Simulation summary

At the r2SCAN level, Sr₂P (11-20) [R-3m] (8.8-Å-thick slab) shows a mean distance to the nearest neighbour of 2.893 Å, a distance between the film's outermost nuclei of 6.466 Å and a shortest distance between two atoms of 2.835 Å.
According to PBEsol, a (001) slab of Nb₂Co₇ (roughly 12 Å in thickness, outermost Co sites occupied by Ni) has a mean distance to the nearest neighbour of 2.385 Å, a height between the outermost atoms of 9.865 Å and a distance from a replaced site to the nearest atom of the rest of the film of 2.389 Å.
According to r2SCAN, the (11-20) surface of YZrPSe [R3m] (3.8 Å film) has a mean distance to the nearest neighbour of 2.549 Å, a distance between the film's outermost nuclei of 2.859 Å and a shortest distance between two atoms of 2.455 Å.
According to r2SCAN, La₂NiAl₄Ge₂ (101) [I4/mmm] (4.1-Å-thick slab) has a mean distance to the nearest neighbour of 2.597 Å, a distance between the film's outermost nuclei of 2.701 Å and a shortest distance between two atoms of 2.311 Å.
At the r2SCAN level, the (11-20) surface of Sc3S2 [R-3m] (5.3 Å film) shows a mean distance to the nearest neighbour of 2.501 Å, a distance between the film's outermost nuclei of 3.884 Å and a shortest distance between two atoms of 2.462 Å.
According to r²SCAN+rVV10, a two-dimensional crystal of Pb₂CdO₂Cl₂ [C2/m] (layer number N = 1) has a mean distance to the nearest neighbour of 2.358 Å, a height between the outermost atoms of 3.752 Å, a lattice constant a of 3.793 Å and a lattice constant b of 12.29 Å.
According to PBEsol, Ti₂HgBr₄ (010) [C2/m] (3.4-Å-thick slab) has a mean distance to the nearest neighbour of 2.692 Å, a distance between the film's outermost nuclei of 3.827 Å and a shortest distance between two atoms of 2.463 Å.
According to r2SCAN, the (110) surface of PdCu4Zn5 [P4/mmm] (4.2 Å film) has a mean distance to the nearest neighbour of 2.529 Å and a shortest distance between two atoms of 2.520 Å.
At the r2SCAN level, the (110) surface of MgRh2Al [P4/mmm] (4.2 Å film) shows a mean distance to the nearest neighbour of 2.533 Å, a distance between the film's outermost nuclei of 2.405 Å and a shortest distance between two atoms of 2.477 Å.
According to HSE06, AgAlS₂ (100) [Pna2₁] (16.4-Å-thick slab) has a mean distance to the nearest neighbour of 2.298 Å, a distance between the film's outermost nuclei of 15.07 Å and a shortest distance between two atoms of 2.167 Å.
At the PBEsol level, MnFeSi₂ (100) [P2₁] (13.3-Å-thick slab) shows a mean distance to the nearest neighbour of 2.275 Å, a distance between the film's outermost nuclei of 11.95 Å and a shortest distance between two atoms of 2.246 Å.
According to r2SCAN, the (10-11) surface of Ir2PdSn4 [R-3m] (3.6 Å film) has a mean distance to the nearest neighbour of 2.597 Å, a distance between the film's outermost nuclei of 2.229 Å and a shortest distance between two atoms of 2.578 Å.